r²SCAN predicts that Mn₂Zn₅ in C2/c, no. 15 (remark: not the ground state) has an electronic DOS in a window of about ±0.4 eV centered on the Fermi energy of 0.425 states/eV per atom, a spin polarisation of the electronic states near the Fermi level of -37.81 % and a largest local magnetic moment (spin contribution) of 3.884 Bohr magnetons.